First-principles data

gaseous AlCl(OSiMe3), name: chloro(trimethylsiloxo)aluminium; ωB97M-V//ωB97X-D3(BJ); contribution of aluminum 3s atomic orbitals to the molecular orbital holding the excess electron in the relaxed anion: 53 %; contribution of aluminum 3p atomic orbitals to the molecular orbital holding the excess electron in the relaxed anion: 23 %; contribution of chlorine 3p atomic orbitals to the molecular orbital holding the excess electron in the relaxed anion: 12 %; proportion of the added electron's orbital lying outside the occupied shells of the free atoms at the optimized anion geometry: 4 %; root-mean-square radius of the excess electron's orbital at the optimized anion geometry: 2.0 Å
gaseous AlBr3, name: aluminium tribromide; ωB97M-V//ωB97X-D3(BJ); contribution of aluminum 3s atomic orbitals to the molecular orbital holding the excess electron in the relaxed anion: 36 %; contribution of bromine 4p atomic orbitals to the molecular orbital holding the excess electron in the relaxed anion: 29 %; contribution of aluminum 3p atomic orbitals to the molecular orbital holding the excess electron in the relaxed anion: 26 %; proportion of the added electron's orbital lying outside the occupied shells of the free atoms at the optimized anion geometry: 8 %; root-mean-square radius of the excess electron's orbital at the optimized anion geometry: 2.2 Å